formula; symmetry; system; functional; remark; result
SrLa5Au6; Cmmm; -; r2SCAN; -; "a-axis length 5.327 Å; cell parameter along the b axis 16.05 Å; unit-cell parameter c 7.566 Å; density 10.08 g cm⁻³; ⟨dNN⟩ 3.214 Å; separation of the closest pair of atoms 3.190 Å"
KHfBr₂Cl; #63; -; MS-B86bl; doubtful: it includes the strain energy of another functional's geometry; KHfCl₃–KHfBr₃ mixing energy (P63/mmc endmembers as reference) -3.130 meV atom⁻¹
SrScPt₂Zn(1 0 0) surface; #119; slab thickness = 8.3 Å; r2SCAN; -; density of states N(E) averaged over approximately EF ± 0.2 eV 0.429 states/eV per atom
ordered Mg₀.₅Zn₀.₅Se₀.₇₅Te₀.₂₅(0 1 0) surface; #8; slab thickness = 4.2 Å; r²SCAN+D3(BJ); -; CBM depth below vacuum 2.96 eV